Calculations on the reaction Ru(tmm)(CO)3 → Ru(tmm)(CO)2* + CO (Ru(tmm)(CO)3 = tricarbonyl(trimethylenemethane)ruthenium) at a full inhibitor layer of (dimethylamino)trimethylsilane (bound by SiMe3(NMe2) → SiC3H9* + C2H6N*; 0.8 per nm²) on bare noncrystalline HfO2 (A = 1.19 nm², P = 10 Pa) with transition-state theory on optB88-vdW//r²SCAN+rVV10 (remark: not checked against measurements; one patch of a glass that a learned potential made; with estimated vibrations) yield an Arrhenius Ea of the reaction from the adsorbed state at 250 °C of 1.71 eV, a log10(k/s⁻¹) from the adsorbed state at 250 °C of -3.4, a log kb (base 10, backward reaction, s⁻¹) at 250 °C of 8.6, an Arrhenius activation energy for desorption of the gaseous product at 250 °C of 0.25 eV, a log10 of the first-order rate constant for desorption of the gaseous product in s⁻¹ at 250 °C of 12.6 and a decadic logarithm of the reaction probability per incident molecule at 250 °C of -10.2.

With transition-state theory on rev-vdW-DF2//r²SCAN+rVV10, we obtain for the reaction Hf(NMe2)4 → C8H23HfN4* + H* (by C-H scission; Hf(NMe2)4 = tetrakis(dimethylamido)hafnium) at a full inhibitor layer of 1-octanethiol (bound by OctSH → C8H17S* + ½ H2; 6.1 per nm²), less one molecule per cell, on clean (110) surface of tungsten (A = 1.48 nm², P = 10 Pa) (remark: not checked against measurements; from a constrained structure, not a true saddle; the inhibitors move aside, over an unknown barrier; with estimated vibrations) an Arrhenius Ea of the reaction from the adsorbed state at 250 °C of 5.37 eV, a log10(k/s⁻¹) from the adsorbed state at 250 °C of -43.2 and a decadic logarithm of the reaction probability per incident molecule at 250 °C of -58.4.

Calculations on the reaction C4H11O2Si* + H2O → C4H12O3Si + H* at a full inhibitor layer of butyltrihydroxysilane (bound by Si(nBu)(OH)3 + H* → SiC4H11O2* + H2O; 2.8 per nm²) on amorphous SiO2 with 4.1 OH per nm² (1.45 nm² cell, gas at 10 Pa) with transition-state theory on rev-vdW-DF2//r²SCAN+rVV10 (remark: r2SCAN+rVV10 missed its lab check on layers' densities and losses; one patch of a glass that a learned potential made; the slab has a lower form) yield an Arrhenius Ea of the reaction from the adsorbed state at 250 °C of 1.55 eV, a log10(k/s⁻¹) from the adsorbed state at 250 °C of -3.6, a log kb (base 10, backward reaction, s⁻¹) at 250 °C of 2.0, an Arrhenius activation energy for desorption of the gaseous product at 250 °C of 1.10 eV, a log10 of the first-order rate constant for desorption of the gaseous product in s⁻¹ at 250 °C of 9.3 and a decadic logarithm of the reaction probability per incident molecule at 250 °C of -13.3.

Calculations on the reaction [C6H6N]* + TiBr4 → Br* + [C6H6N]TiBr3 at a full inhibitor layer of aniline (bound by aniline → C6H6N* + ½ H2; 4.5 per nm²) on bare TiN(100) (1.78 nm² cell, gas at 10 Pa) with transition-state theory on rev-vdW-DF2//r²SCAN+rVV10 (remark: not checked against measurements; with estimated vibrations) yield an Arrhenius Ea of the reaction from the adsorbed state at 400 °C of 2.23 eV, a log10(k/s⁻¹) from the adsorbed state at 400 °C of -4.7 and a decadic logarithm of the reaction probability per incident molecule at 400 °C of -19.6.

With transition-state theory on optB88-vdW//r²SCAN+rVV10, we obtain for the reaction Hf(NMe2)4 → C8H23HfN4* + H* (by C-H scission; Hf(NMe2)4 = tetrakis(dimethylamido)hafnium) at a full inhibitor layer of aniline (bound by aniline → C6H6N* + ½ H2; 3.7 per nm²), less one molecule per cell, on bare Cu(110) (1.08 nm² cell, gas at 10 Pa) (remark: not checked against measurements; with estimated vibrations) an Arrhenius Ea of the reaction from the adsorbed state at 250 °C of 0.61 eV, a log10(k/s⁻¹) from the adsorbed state at 250 °C of 7.2, a log kb (base 10, backward reaction, s⁻¹) at 250 °C of 12.5 and a decadic logarithm of the reaction probability per incident molecule at 250 °C of -1.2.